Calculated properties

GaAl2As2Bi [Cm] by PBEsol → lowest zone-center optical phonon frequency (negative if imaginary) 48.72 cm⁻¹, directionally averaged lattice thermal conductivity κL at 300 K 13.47 W/(m K), orientation-averaged phonon thermal conductivity at 300 K for isotopically pure material 13.53 W/(m K)
Y2Hf2GeSi [P4mm] by PBEsol (remark: without LO-TO splitting) → highest phonon wavenumber at q = 0 (without LO–TO splitting) 267 cm⁻¹
yttrium titanium carbide (YTiC) [P4/nmm] by PBEsol → E_f -0.24 eV/atom
strontium iron oxide (SrFe2O6) [P-31m] by PBEsol+U+SOC (remark: not the ground state) → maximum spin magnetic moment on a single atom 2.814 μB, largest absolute orbital contribution to an atom's magnetic moment 0.012 μB
SrNiSi [P4/nmm] by PET-OMat-S (machine-learned potential) → elastic modulus C11 98.22 GPa, elastic modulus C12 -9.55 GPa, elastic modulus C13 3.32 GPa, elastic modulus C33 -1.03 GPa, elastic modulus C44 0.78 GPa
cesium cadmium arsenide (CsCdAs) [P4/nmm] by r2SCAN (remark: doubtful: two programs disagree under PBEsol) → κph ∥ c at 300 K 0.623 W/(m K)
Mg-Pt-In compound MgPt2In [I4/mmm] by PBEsol (remark: without LO-TO splitting) → highest phonon wavenumber at q = 0 (without LO–TO splitting) 288 cm⁻¹
V-Mo-Cr compound V2MoCr [F-43m], biaxially strained by +3% in the (001) plane, cell otherwise fixed by HSE12s → calculated energy gap 0.00 eV